At the r2SCAN+U+rVV10 level, RbSr3Cu4Cl12 in R32 shows a net magnetic moment μ of 0.1 Bohr magnetons per atom.

According to r2SCAN, Hf6MnPt2 in Amm2 has a net magnetic moment μ of 0.0 Bohr magnetons per atom.

According to r2SCAN+rVV10, NpLa3Na4Te8 in R-3m has a net magnetic moment μ of 0.2 Bohr magnetons per atom.

According to r2SCAN, Al5RhCr in P4/mmm has a net magnetic moment μ of 0.5 Bohr magnetons per atom.

According to r2SCAN, Mn4Hf3Si4 in Immm has a net magnetic moment μ of 0.0 Bohr magnetons per atom.

At the r2SCAN level, Cu10Mn2Sb4S13 in I-42m shows a net magnetic moment μ of 0.0 Bohr magnetons per atom.

At the r2SCAN level, Al2Rh4FeSc in P4/mmm shows a net magnetic moment μ of 0.0 Bohr magnetons per atom.

At the r2SCAN level, OsCd2NaO6 in P2_1/c shows a net magnetic moment μ of 0.0 Bohr magnetons per atom.

According to r2SCAN+rVV10, EuK2SiSe5 in P2_1/c has a net magnetic moment μ of 0.8 Bohr magnetons per atom.

At the r2SCAN level, LaYMn2Si4 in Pm shows a net magnetic moment μ of 0.0 Bohr magnetons per atom.

According to r2SCAN, ZnCo6As4 in P-6m2 has a net magnetic moment μ of 0.2 Bohr magnetons per atom.

According to r2SCAN, SnAl2Y6 in Immm has a net magnetic moment μ of 0.0 Bohr magnetons per atom.

At the r2SCAN+U level, SnCrMgLaO6 in Pc shows a net magnetic moment μ of 0.3 Bohr magnetons per atom.

According to r2SCAN, Sn3Ti13 in Amm2 has a net magnetic moment μ of 0.0 Bohr magnetons per atom.

At the r2SCAN level, CrAl2S4 in Fd-3m shows a net magnetic moment μ of 0.6 Bohr magnetons per atom.

At the r2SCAN+U level, Li2FeCrP2O8 in P2_1/m shows a net magnetic moment μ of 0.0 Bohr magnetons per atom.

At the r2SCAN+rVV10 level, HgCeTlSe3 in Cmcm shows a net magnetic moment μ of 0.0 Bohr magnetons per atom.

At the r2SCAN+rVV10 level, PuTl2TeSe4 in P2/m shows a net magnetic moment μ of 0.5 Bohr magnetons per atom.

According to r2SCAN, RhNi3Zr2Si4 in P-4m2 has a net magnetic moment μ of 0.0 Bohr magnetons per atom.

According to r2SCAN, Sr3SbO6 in R-3 has a net magnetic moment μ of 0.1 Bohr magnetons per atom.

At the r2SCAN+U level, Cu3CrP4O16 in Pm shows a net magnetic moment μ of 0.1 Bohr magnetons per atom.

According to r2SCAN, TaInCoS3 in P2_1/m has a net magnetic moment μ of 0.2 Bohr magnetons per atom.

According to r2SCAN+U, Mo4O24P5 in Cc has a net magnetic moment μ of 0.0 Bohr magnetons per atom.

At the r2SCAN level, Zn2ZrSc in Cmcm shows a net magnetic moment μ of 0.0 Bohr magnetons per atom.